{"compound": "tetragonal Cu2ZnGeTe4", "space_group": "#121", "system": "substitutional Sn impurity at the Te site (SnTe), substitution level 1/16", "method": "DFT (r2SCAN)", "computed gap between the highest occupied and lowest unoccupied levels [eV]": 0.000}
{"compound": "In2GaAl3P6", "space_group": "P3m1", "system": "neutral P vacancy (site 1 of 6), 36-atom cell", "method": "revTPSS", "computed gap between the highest occupied and lowest unoccupied levels [eV]": 0.000}
{"compound": "monoclinic YScTa2O8", "space_group": "#5", "system": "substitutional N impurity at the O site (NO) (site 4 of 4), substitution level 1/16", "method": "hybrid DFT (HSE06)", "computed gap between the highest occupied and lowest unoccupied levels [eV]": 2.356, "total spin magnetic moment of the cell [μ_B]": 1, "largest atomic spin magnetic moment [μ_B]": 0.540}
{"compound": "tetragonal Mg4Zn3O7", "space_group": "#139", "system": "substitutional Ag impurity at the Zn site (AgZn) (site 2 of 2), doped with 16.7% silver", "method": "DFT (r2SCAN)", "computed gap between the highest occupied and lowest unoccupied levels [eV]": 0.000}
{"compound": "cubic Nb3Al2C", "space_group": "#213", "system": "substitutional Co impurity at the Nb site (CoNb), substitution level 1/12", "method": "DFT (r2SCAN)", "computed gap between the highest occupied and lowest unoccupied levels [eV]": 0.000}
{"compound": "rhombohedral ordered GeS0.5Se0.25Te0.25", "space_group": "#160", "system": "neutral Ge on the S site (GeS) (site 1 of 2), 32-atom supercell", "method": "DFT-PBEsol", "remark": "doubtful: it relaxed to a cell whose proportions differ from the given one's by over 8%", "computed gap between the highest occupied and lowest unoccupied levels [eV]": 0.000}
{"compound": "pyrite-type PdN2", "space_group": "#205", "system": "substitutional Y impurity at the Pd site (YPd), doped with 12.5% yttrium", "method": "DFT-PBEsol", "computed gap between the highest occupied and lowest unoccupied levels [eV]": 0.000}
{"compound": "rhombohedral Rb2FeSe2O6", "space_group": "#166", "system": "substitutional In impurity at the Fe site (InFe), substitution level 1/4", "method": "hybrid DFT (HSE06)", "computed gap between the highest occupied and lowest unoccupied levels [eV]": 0.427, "total spin magnetic moment of the cell [μ_B]": 11, "largest atomic spin magnetic moment [μ_B]": 3.697}
{"compound": "Ruddlesden-Popper K3Ni2F7", "system": "substitutional O impurity at the F site (OF) (site 3 of 3), substitution level 1/14", "method": "hybrid DFT (HSE06)", "remark": "not the ground state", "computed gap between the highest occupied and lowest unoccupied levels [eV]": 2.494, "total spin magnetic moment of the cell [μ_B]": 9, "largest atomic spin magnetic moment [μ_B]": 1.851}
{"compound": "trigonal In2Al4N5As", "space_group": "#156", "system": "neutral Al vacancy (VAl) (site 2 of 4), 48-atom supercell", "method": "DFT (r2SCAN)", "computed gap between the highest occupied and lowest unoccupied levels [eV]": 0.000}
{"compound": "SnSi3Ge4", "space_group": "Fmm2", "system": "neutral Sn vacancy, 32-atom cell", "method": "hybrid DFT (HSE06)", "computed gap between the highest occupied and lowest unoccupied levels [eV]": 0.000}
{"compound": "monoclinic ordered K1.5Na0.5AuBi", "space_group": "#6", "system": "substitutional Zn impurity at the Au site (ZnAu), substitution level 1/8", "method": "DFT (r2SCAN)", "computed gap between the highest occupied and lowest unoccupied levels [eV]": 0.000}
{"compound": "InGaO3 II", "system": "substitutional Cr impurity at the In site (CrIn), substitution level 1/6", "method": "DFT (r2SCAN)", "computed gap between the highest occupied and lowest unoccupied levels [eV]": 1.493}
{"compound": "monoclinic ordered Ga0.5Al0.5P0.5Sb0.5", "space_group": "#6", "system": "neutral P vacancy (VP) (site 2 of 3), 24-atom supercell", "method": "BLYP", "computed gap between the highest occupied and lowest unoccupied levels [eV]": 0.000}
{"compound": "Ca2Ru3O8", "space_group": "P1", "system": "P substituting for O (site 7 of 8), 1 in 16", "method": "DFT (r2SCAN)", "computed gap between the highest occupied and lowest unoccupied levels [eV]": 0.163}
{"compound": "rhombohedral Ga2Al2NP3", "space_group": "#160", "system": "neutral P vacancy (VP) (next to 1 Al and 3 Ga), 32-atom supercell", "method": "DFT (LDA)", "computed gap between the highest occupied and lowest unoccupied levels [eV]": 0.000}